Q: What does DFT (r2SCAN) give for antimony trioxide (Iba2)?
A: The maximum eigenvalue of the hole effective-mass tensor is 1.46 m_0, the VB1–VB2 splitting at the VBM is 0.58 eV, the minimum CB to CB+1 separation ΔE_min around the CBM is 0.94 eV, the closest approach in energy of the top valence band to the next lower band around the VBM is 0.48 eV, the heavier-carrier mean m* is 1.20 m_0 and the ratio of the larger to the smaller of the average electron and hole effective masses is 2.06.

Task: estimate the r2SCAN+rVV10 result for wurtzite-stannite copper cadmium germanium sulfide.
Answer: magnetization M 0.0 Bohr magnetons per atom

Task: estimate the DFT (r2SCAN) result for Tl₂FeIF₄ (Amm2).
Answer: calculated E_g 0.2 eV

Task: estimate the DFT (r2SCAN) result for K2BeSnSb2 (P-6m2).
Answer: highest zone-centre vibrational wavenumber excluding the longitudinal-optical (LO) shift 459 cm⁻¹, frequency ω of the phonon with the highest infrared intensity 459 cm⁻¹, strength of the most intense infrared absorption line normalised to the summed strength of all lines 36 %, IR intensity of the strongest mode 385 km/mol per formula unit and summed intensity of all IR-active modes per unit volume 5.64 km/mol per Å³

Q: What does DFT-PBEsol give for PtGaGe (F-43m)?
A: The density is 10.62 g/cc and the Fermi-level density of states is 0.33 per eV per atom.

Q: What does DFT (r2SCAN) give for NbNS (Pmmn)?
A: The electronic contribution to the dielectric constant is 12.21.

Q: What does DFT-PBEsol give for CsErZnTe₃ (Cmcm)?
A: The minimum PBEsol frequency across phonons at cell-doubling wavevectors and optical phonons at the Brillouin-zone center is 11 cm⁻¹.

Task: estimate the hybrid DFT (HSE06) result for Cs₂MgSnCl₆ (Fm-3m).
Answer: calculated lowest direct bandgap 4.23 eV

Task: estimate the r2SCAN+rVV10 result for Sr₇Tl₆Br₂ (I4/mmm).
Answer: magnetization M 0.0 Bohr magnetons per atom

Q: What does derived from perturbation theory for the dielectric response (r2SCAN) give for LuOAt (C2/m)?
A: The birefringence in the layer plane is 0.044.

Task: estimate the DFT (r2SCAN) result for CsZn₄SnAs₂ (P4/mmm).
Answer: E_f -0.3 eV/atom

Task: estimate the DFT (r2SCAN) result for Ta₄N₅ (I4/m).
Answer: plasmonic quality factor −ε_1/ε_2 at 633 nm 0.05 and optical reflectance for 633 nm light 68 %